Compound	Symmetry	Functional	Result
Pd5Ni2	No. 139	SevenNet-0 (machine-learned potential)	G_Hill 50.66 GPa; VRH Young's modulus 138.8 GPa; C11 251.6 GPa; C12 113.2 GPa; C13 169.9 GPa; C33 196.2 GPa
SrCaPI	No. 160	PET-OMAD-S+D3(BJ) (machine-learned potential)	G_Hill 23.18 GPa; VRH Young's modulus 57.32 GPa; C11 72.49 GPa; C12 19.93 GPa; C13 22.47 GPa; C33 53.89 GPa
Na2LiRh3S6	No. 148	HSE	G_Hill 40.18 GPa; VRH Young's modulus 102.5 GPa; E_mix (ref. LiRhS2 and NaRhS2, both P-3m1) 12.75 meV/atom; Poisson's ratio (Voigt–Reuss–Hill average) 0.275; polycrystalline longitudinal elastic wave velocity vl 5.376 km/s; speed of sound (shear waves, polycrystal) 2.994 km/s
Ba2In2Bi2P	No. 12	PET-OMAD-S (machine-learned potential)	G_Hill 15.17 GPa; VRH Young's modulus 39.37 GPa; Poisson's ratio (Voigt–Reuss–Hill average) 0.297; polycrystalline longitudinal elastic wave velocity vl 2.734 km/s; speed of sound (shear waves, polycrystal) 1.468 km/s; Debye temperature from elastic constants 153.5 K
TaMn4Cr	No. 38	PET-OMat-S (machine-learned potential)	G_Hill 94.03 GPa; VRH Young's modulus 229.9 GPa; Γ-point frequency of the computational cell's topmost phonon branch 280.2 cm-1; E_mix (ref. TaCr5 and TaMn5, both Cmmm) -20.82 meV/atom; Poisson's ratio (Voigt–Reuss–Hill average) 0.223; polycrystalline longitudinal elastic wave velocity vl 5.119 km/s
Ta6Nb	C2/m	SevenNet-l3i5 (machine-learned potential)	G_Hill 19.07 GPa; VRH Young's modulus 55.39 GPa; Poisson's ratio (Voigt–Reuss–Hill average) 0.452; polycrystalline longitudinal elastic wave velocity vl 3.790 km/s; speed of sound (shear waves, polycrystal) 1.118 km/s; Debye temperature from elastic constants 143.9 K
LiBaBiI5Cl	No. 1	SevenNet-l3i5 (machine-learned potential)	G_Hill 5.14 GPa; VRH Young's modulus 13.41 GPa; Γ-point frequency of the computational cell's topmost phonon branch 237.3 cm-1; E_mix (ref. LiBaBiCl6 and LiBaBiI6, both P312) 2.085 meV/atom; Poisson's ratio (Voigt–Reuss–Hill average) 0.306; polycrystalline longitudinal elastic wave velocity vl 2.040 km/s
Mg2AgInSe4	No. 8	GGA-PBEsol	G_Hill 13.39 GPa; VRH Young's modulus 36.59 GPa; Poisson's ratio (Voigt–Reuss–Hill average) 0.366; polycrystalline longitudinal elastic wave velocity vl 3.721 km/s; speed of sound (shear waves, polycrystal) 1.711 km/s; Debye temperature from elastic constants 192.2 K